First-principles data

rhombohedral NOF3 (trifluoramine oxide) [R3m, no. 160] was studied in rev-vdW-DF2, where its ΔHf equals -0.59 eV per atom. Within r2SCAN+U, PbVO3 [P4mm] is found to have a ΔHf of -2.06 eV per atom. orthorhombic Ca3PbTe4 [Pmmm, no. 47] was studied in r2SCAN+rVV10, where its ΔHf equals -1.55 eV per atom. Within r2SCAN+rVV10, trigonal NaLi2Ga9Sn3P12 [P3m1, no. 156] is found to have a ΔHf of -0.45 eV per atom. tetragonal Rb2TaNbO6 [I4mm, no. 107] was studied in r2SCAN, where its ΔHf equals -2.76 eV per atom. Experimentally, VO (face-centred cubic, Fm-3m) has a formation enthalpy of -431.8 kJ/mol (298 K). Within r2SCAN+U, VO [Cmcm] is found to have a ΔHf of -2.09 eV per atom. Within r2SCAN+U, trigonal CrRhF6 [P312, no. 149] is found to have a ΔHf of -2.40 eV per atom. half-Heusler NbIrSn was studied in r2SCAN, where its ΔHf equals -0.65 eV per atom. HgZn2Se3 [I-4m2] was studied in r2SCAN+rVV10, where its ΔHf equals -0.61 eV per atom. Within r2SCAN, orthorhombic WRe3Ir [Amm2, no. 38] (non-spin-polarized) is found to have a ΔHf of -0.06 eV per atom. Within r2SCAN, Sc6C2O2N [C2/m] is found to have a ΔHf of -1.92 eV per atom. monoclinic Sr2Bi2ZnTi3O12 [Cm, no. 8] was studied in r2SCANh, where its ΔHf equals -2.70 eV per atom.